Calculated properties

At the DD-r²SCANH level, a Se substitutional on Te (next to 2 Cd and 2 Hg) in Cd$_2$HgZnTe$_4$ [Amm2] (1/16 substitution) shows a calculated widest band gap in the vicinity of the Fermi level of 1.198 eV and a calculated HOMO-LUMO gap of 1.198 eV.